DFT results

Compound	Space group	System	Functional	Remark	Result	measured
β-BiKS2	-	neutral Ar_i center, 28-atom cell, from the pure elements	PBEsol	-	formation energy 2.2 eV	-
LiH	Fm-3m	Pb substituting for Li, 1 in 27	PBE	doubtful	total spin moment per cell 0.000 μ_B; highest spin magnetic moment among all atomic sites 0.000 μ_B	-
tetragonal Al2FeMo3	P4mm, No. 99	-	PET-OMat-S (machine-learned potential)	-	volume 15 A^3/atom	-
rhombohedral Hf3S5Se	R3, No. 146	-	PET-OMat-S+D3(BJ) (machine-learned potential)	-	formation energy from the elements -1.6 eV/atom	-
rhombohedral AlO3Y	R3, No. 146	neutral Li_i center, 40-atom cell, from the pure elements	PET-OMat-S (machine-learned potential)	-	formation energy -0.8 eV	-
Pb4SSe2Te	C2/m	(100) surface, 7.1 Å film	PBEsol	-	CBM depth below vacuum 4.9 eV	-
orthorhombic AsBiGa2	C222, No. 21	neutral V_Bi center, under -1.5% of biaxial strain in the (110) plane (on the ordered crystal's own axes), 32-atom cell, from the pure elements	PBE	doubtful	formation energy 1.3 eV	-
orthorhombic AuCdSn8(010) slab	C222, No. 21	11.8 Å film	PBEsol	-	mean NN distance 2.845 Å; vertical distance between the film's topmost and bottommost nuclei 8.768 Å; shortest interatomic contact 2.759 Å	-
LiBaH3	Pm-3m	neutral H vacancy, 40-atom cell	PBEsol	-	average displacement of first-nearest-neighbor atoms away from the defect site 0.059 Å; greatest distance moved by any host atom 0.059 Å	-
TiMoN2	P-3m1	(10-10) surface, 4.9 Å film	AM05	-	DOS within ~0.2 eV of E_F 0.566 states/eV per atom	-
Pd	Fm-3m	(111) surface, 13.4 Å film	EAM (force field)	-	surface energy σ 1.5 J/m^2	Pd (fcc, Fm-3m): mean surface energy 2.1 J/m²
trigonal C3HfTa2	P-3m1, No. 164	-	PET-MAD-S 1.6 (machine-learned potential)	-	formation energy from the elements -0.9 eV/atom	-
trigonal Al2As2GaP(11-20) slab	P3m1, No. 156	5.9 Å film	rev-vdW-DF2	-	CBM depth below vacuum 5.2 eV	-
NiAs-type PtBi	P63/mmc	(11-20) surface, 8.7 Å film	PBEsol	-	mean NN distance 2.742 Å; vertical distance between the film's topmost and bottommost nuclei 6.635 Å; shortest interatomic contact 2.725 Å	-
rhombohedral BiSbTe3	R3m, No. 160	-	PET-OMat-S+D3(BJ) (machine-learned potential)	-	G_VRH 17.30 GPa; E_VRH 44.49 GPa; C11 62.51 GPa; C12 18.86 GPa; C13 27.43 GPa; C33 41.89 GPa	-
rhombohedral AsGaInN(11-20) slab	R3m, No. 160	7.6 Å film	LDA	-	CBM depth below vacuum 4.6 eV	-
hexagonal Se2Ta	P63/mmc, No. 194	ultrathin sheet, 2 layers	PBE+D3(BJ)	-	cleavage energy E_cl 0.6 J/m^2	-
orthorhombic Ge2Mo(001) slab	Pnma, No. 62	17.1 Å film	PBE	-	DOS within ~0.2 eV of E_F 0.308 states/eV per atom	-
orthorhombic N4Nb3Ta(100) slab	Imm2, No. 44	7.4 Å film	BLYP	-	theoretical E_g 0.0 eV	-
BaZrO3	P4/mmm	Cl substituting for O (site 1 of 2), under +1.5% of biaxial strain in the (001) plane, 8.33% Cl	PBE	doubtful	total spin moment per cell 0.416 μ_B; highest spin magnetic moment among all atomic sites 0.091 μ_B	-
cubic BaMg2Tl	Fm-3m, No. 225	-	PBEsol	-	bulk elastic modulus 27 GPa	-
CrB-type SiY(100) slab	-	8.6 Å film	PBE	-	work function 3.7 eV	-
rock salt HfN(110) slab	-	4.8 Å film	PBEsol	-	DOS within ~0.2 eV of E_F 0.640 states/eV per atom	-
TaW2	Fmmm	Nb substituting for W, under -1.2% of biaxial strain in the (001) plane ({110} on the underlying cubic axes), 12.5% Nb	r2SCAN	-	DOS within ~0.4 eV of E_F 0.575 states/eV per atom	-
Mg6CuSb	Amm2	Cd substituting for Mg (next to 2 Cu and 10 Mg), 16.7% Cd	PBEsol	-	DOS within ~0.4 eV of E_F 0.335 states/eV per atom	-
PdSi	P213	(001) surface, 7.3 Å film	r2SCAN	-	work function 4.6 eV	-
CuGaSSe	P3m1	(11-20) surface, 5.8 Å film	PBEsol	-	surface energy σ 0.3 J/m^2	-
Cd2HgZn2S5	R3m	(11-20) surface, 6.0 Å film	r2SCAN	-	IP 6.2 eV	-
tetragonal SZr(110) slab	P4/nmm, No. 129	5.1 Å film	SevenNet-0 (machine-learned potential)	-	surface energy σ 0.4 J/m^2	-
monoclinic As2MoPTaW	Cm, No. 8	-	PBE	-	formation energy from the elements -0.3 eV/atom	-
monoclinic SSe7W4	Pm, No. 6	neutral V_Se center (site 5 of 7), 24-atom cell	r2SCAN+rVV10	-	theoretical largest energy gap near the Fermi level 0.554 eV; theoretical ε(lowest unoccupied) − ε(highest occupied) 0.554 eV	-
triclinic Ge2Si	P-1, No. 2	neutral V_Ge center (site 2 of 4), 24-atom cell, Ge-rich	r2SCAN	-	formation energy 2.8 eV	-